Calculated properties

Q: What does DFT-r2SCAN give for the Ir2BaSi9(001) surface (C2/c, No. 15) (top layer Si, then 2 Si, from the bulk band edges)?
A: The IP is 4.47 eV.

Q: What does DFT-r2SCAN give for the (010) surface of LuAP (AlLuO3) (top layer half a plane of LuO, then O, from the bulk band edges)?
A: The IP is 5.86 eV.